[DFT-PBE] Pb2SnTiO6 [R3m], -1.6% uniaxial strain along [0001]: volume per atom = 13.3 Å³/atom
[CHGNet 0.3.0 (machine-learned potential)] rhombohedral In3Ga3AlSb7 [R3m, no. 160], -1% strain applied along the [0001] axis: total energy per atom referenced to zero strain = 0.175 meV/atom, uniaxial stress (tension positive) = -0.171 GPa